DFT results

Q: What does DFT-PBEsol give for a (11-20)-oriented trigonal Bi2 Mg2 Sr1 surface (space group P-3m1) (4.8 Å film)?
A: The ionization energy is 4.43 eV.

Task: estimate the HSE06@PBE result for a nanosheet of Ga4 S1 Se3 (remark: doubtful).
Answer: ionization energy 6.40 eV